| formula | space group | functional | remark | hole effective mass m_h* harmonically averaged over directions [m_e] |
|---|---|---|---|---|
| Hf1 O5 W1 | Pmn2_1 | DFT (PBE) | doubtful | 1.692 |
| Pb6 S1 Se5 | Cm | revTPSS | - | 0.282 |